## AgGaSiSe4 in I-4
r2SCAN results
energy of formation: -0.49 eV/atom

## tetragonal Os₂PrSi₂ in I4/mmm
PBEsol results
rise of pressure for each kelvin at fixed volume and 300 K by PBEsol: 3.12 MPa/K
absolute value of the mean linear thermal expansion at 300 K by PBEsol: 6.6 10⁻⁶/K

## orthorhombic Au₂CdCsRb in Imm2
r2SCAN results
net moment: 0.00 μB/atom

## Mg2ZnBN3 in Pmmm
r2SCAN+rVV10 results
calculated Kane energy of the transition across the least direct gap: 0.00 eV